{"compound": "orthorhombic WNbSi4", "space_group": "Cmmm", "method": "PET-OMat-S (machine-learned potential)", "energy of formation [eV/atom]": -0.4}
{"compound": "tetragonal Zr2HfN3", "space_group": "I4/mmm", "method": "GGA-PBE", "remark": "without LO-TO splitting", "top optical phonon [cm-1]": 498}